First-principles data

Within GGA-PBEsol, Ba4InGa3Bi4 intermetallic (P3m1) is found to have an energy of mixing from BaGaBi and BaInBi in the P3m1 structure of 3.633 meV/atom.